[r2SCAN+rVV10] clean Si(111)-2×2 with adatoms, band of the antisymmetric B-H stretch of BH2 bonded to Si (one mode per cell) at the reacting site after the step BH3(g) → BH2* + H* (at an adatom and the nearest rest atom (bare Si and bare Si)), cell area 1.5 nm² (remark: the product may have lower forms): harmonic vibrational wavenumber ν̃ = 2645 1/cm, ν_anh (Morse estimate) = 2544 1/cm, ω_harm (D in place of H) = 1977 1/cm
[PBEsol] NH2/NH-terminated β-Si3N4(0001) (6.0 NH2 nm⁻², 6.0 NH nm⁻²), band of the bend of NH bonded to two Si (the higher in wavenumber of 2 such; 3 modes per cell) at the reacting site after the step N-H* + SiH2I2 → N-SiH2I* + HI, cell area 1.5 nm² (remark: such values missed their lab check in r2SCAN+rVV10; the product may have lower forms): intensity-weighted mean harmonic frequency = 1170 1/cm
[r2SCAN+rVV10] OH-terminated amorphous SiO2 (4.1 OH nm⁻²), band of the antisymmetric deformation of CH3 bonded to Si (6 modes per cell) at the reacting site after the step O-H* + SiMe3(OEt) → O-SiMe3* + EtOH, cell area 1.5 nm² (remark: such values missed their lab check in r2SCAN+rVV10; one small patch, and a learned potential made the glass; the product may have lower forms): intensity-weighted mean harmonic frequency = 1449 1/cm, ω_harm (D in place of H) = 1045 1/cm
[r2SCAN] monoclinic HfO2 [P2_1/c], silicon atom occupying a hafnium lattice site (SiHf), charge -1, C1 symmetry, local vibrational mode: the highest of 2, mainly a stretch of O-Si (remark: its lab check passed, but had no case like this): ω_harm = 872 1/cm, wavenumber ν̃ in the harmonic approximation (Si-30 replacing Si-28 on the defect's Si site) = 868 1/cm, ω_harm (¹⁶O→¹⁸O, one O at 1.67 Å from defect Si) = 839 1/cm